Simulation summary

HSE06 gives a defect pair of Cl incorporated on the Se sublattice and a missing W atom in 2H-Se₂W (2H polytype, at the measured lattice, charge 0, C1 but nearly Cs symmetry) (remark: the ground state's spin is unsure) a mean distance from Cl to 2 W neighbours (for the defect's Cl) of 2.433 Å.